With r2SCAN, we obtain for In on Al sites at the (211) twin boundary in θ-CuAl2 (preferred segregation site, areal solute density 1/0.74 nm⁻²) a nearest Cu neighbor distance of the In solute of 2.61 angstrom, a nearest Al neighbor distance of the In solute of 2.81 angstrom, a Bader charge of solute In of -0.17 e and a Voronoi volume VV of solute In of 17.9 Å³.